Calculated properties

A Mn_Si center in diamond cubic elemental silicon (#227) (charge 0, spin 3/2, about C3v symmetry, nucleus: Mn with 4 Si at 2.42 to 2.48 Å, part of the defect and with the most spin) was studied in r2SCAN on HSE06 geometries (remark: transition-metal guests' couplings missed their lab check; may be spin-contaminated; the orbital term is left out, and may be large), where its isotropic ⁵⁵Mn hyperfine coupling a equals 30.7 MHz and its axial ⁵⁵Mn hyperfine coupling b (A∥ = a + 2b) equals 15.2 MHz.
Within r2SCAN on HSE06 geometries, a Mn_Zn center in wurtzite zinc monoxide (#186) (charge +2, spin 3/2, about Cs symmetry, nucleus: Mn with 4 O at 1.77 to 1.82 Å, part of the defect and with the most spin) (remark: transition-metal guests' couplings missed their lab check; the orbital term is left out, and may be large) is found to have an isotropic ⁵⁵Mn hyperfine coupling a of -96.9 MHz and an axial ⁵⁵Mn hyperfine coupling b (A∥ = a + 2b) of -24.6 MHz.
A Mn_Hf center in m-hafnium(IV) oxide (charge -2, spin 5/2, about C1 symmetry, nucleus: Mn with 7 O at 2.09 to 2.44 Å, part of the defect and with the most spin) was studied in PBEsol on HSE06 geometries (remark: transition-metal guests' couplings missed their lab check; the orbital term is left out, and may be large), where its isotropic ⁵⁵Mn hyperfine coupling a equals -139 MHz and its axial ⁵⁵Mn hyperfine coupling b (A∥ = a + 2b) equals -0.64 MHz.
Within r2SCAN on HSE06 geometries, Mn on Si's site in beta-Si3N4 (P63/m) (charge -2, spin 5/2, about Cs symmetry, nucleus: Mn with 4 N at 1.97 to 1.99 Å, part of the defect and with the most spin) (remark: transition-metal guests' couplings missed their lab check; the orbital term is left out, and may be large) is found to have an isotropic ⁵⁵Mn hyperfine coupling a of -81.6 MHz and an axial ⁵⁵Mn hyperfine coupling b (A∥ = a + 2b) of -1.32 MHz.
Within r2SCAN on HSE06 geometries, a Mn_In center in c-diindium trioxide (charge +1, spin 3/2, on the In site with 6 O at a mean 2.18 Å, about S6 symmetry, nucleus: Mn with 6 O at 1.96 Å, part of the defect and with the most spin) (remark: transition-metal guests' couplings missed their lab check; the orbital term is left out, and may be large) is found to have an isotropic ⁵⁵Mn hyperfine coupling a of -105 MHz and an axial ⁵⁵Mn hyperfine coupling b (A∥ = a + 2b) of 5.93 MHz.
A Mn_Ga center in wurtzite gallium mononitride (#186) (charge 0, spin 2, about C3v symmetry, nucleus: Mn with 4 N at 1.91 to 2.01 Å, part of the defect and with the most spin) was studied in PBEsol on HSE06 geometries (remark: transition-metal guests' couplings missed their lab check; the orbital term is left out, and may be large), where its isotropic ⁵⁵Mn hyperfine coupling a equals -85.9 MHz and its axial ⁵⁵Mn hyperfine coupling b (A∥ = a + 2b) equals -28.2 MHz.